Computed values

AuAlTe2 (Ibam), Au-197 Moessbauer spectrometry
functional: r2SCAN+rVV10
Mössbauer quadrupole splitting of gold: -4.35 mm/s
electric field gradient Vzz at Au: -40.9 ×10²¹ V/m²
Au-site field-gradient asymmetry parameter: 0.10

La2Rh3IrSb4 (P-4m2), Ir-193 Moessbauer spectrometry
functional: r²SCAN
Mössbauer quadrupole splitting of iridium: -2.43 mm/s
electric field gradient Vzz at Ir: -15.8 ×10²¹ V/m²
Ir-site field-gradient asymmetry parameter: 0.00

CaPd5Au2 (I4/mmm), Au-197 Moessbauer spectrometry
functional: r²SCAN
Mössbauer quadrupole splitting of gold: 2.40 mm/s
electric field gradient Vzz at Au: 22.6 ×10²¹ V/m²
Au-site field-gradient asymmetry parameter: 0.13

FeRhIr (I4mm), Ir-193 Moessbauer spectrometry
functional: r²SCAN
Mössbauer quadrupole splitting of iridium: 0.62 mm/s
electric field gradient Vzz at Ir: 3.97 ×10²¹ V/m²
Ir-site field-gradient asymmetry parameter: 0.28

Ta3Mo2Ir (P4/mmm), Ir-193 Moessbauer spectrometry
functional: r²SCAN
Mössbauer quadrupole splitting of iridium: -4.21 mm/s
electric field gradient Vzz at Ir: -27.3 ×10²¹ V/m²
Ir-site field-gradient asymmetry parameter: 0.00

Sr2LaIrO6 (R-3), Ir-193 Moessbauer spectrometry
functional: r²SCAN
Mössbauer quadrupole splitting of iridium: -4.33 mm/s
electric field gradient Vzz at Ir: -28.1 ×10²¹ V/m²
Ir-site field-gradient asymmetry parameter: 0.00

Zr3Ni2IrZn3 (P-62m), Ir-193 Moessbauer spectrometry
functional: r²SCAN
Mössbauer quadrupole splitting of iridium: 3.66 mm/s
electric field gradient Vzz at Ir: 23.8 ×10²¹ V/m²
Ir-site field-gradient asymmetry parameter: 0.00

BaIrAgGa2 (P4/mmm), Ir-193 Moessbauer spectrometry
functional: r²SCAN
Mössbauer quadrupole splitting of iridium: -0.19 mm/s
electric field gradient Vzz at Ir: -1.25 ×10²¹ V/m²
Ir-site field-gradient asymmetry parameter: 0.00

AuInSnS3 (Cmcm), Au-197 Moessbauer spectrometry
functional: r²SCAN
Mössbauer quadrupole splitting of gold: -4.59 mm/s
electric field gradient Vzz at Au: -43.3 ×10²¹ V/m²
Au-site field-gradient asymmetry parameter: 0.01

La2Pd3AuP4 (P-4m2), 197Au Mössbauer spectrum
functional: r²SCAN
Mössbauer quadrupole splitting of gold: -0.04 mm/s
electric field gradient Vzz at Au: -0.41 ×10²¹ V/m²
Au-site field-gradient asymmetry parameter: 0.00

Sr4Ir2In3 (C2/m), Ir-193 Moessbauer spectrometry
functional: r²SCAN
Mössbauer quadrupole splitting of iridium: 2.91 mm/s
electric field gradient Vzz at Ir: 17.4 ×10²¹ V/m²
Ir-site field-gradient asymmetry parameter: 0.72

Y2Au2Sn3 (Cmcm), Au-197 Moessbauer spectrometry
functional: r²SCAN
Mössbauer quadrupole splitting of gold: 1.97 mm/s
electric field gradient Vzz at Au: 18.5 ×10²¹ V/m²
Au-site field-gradient asymmetry parameter: 0.21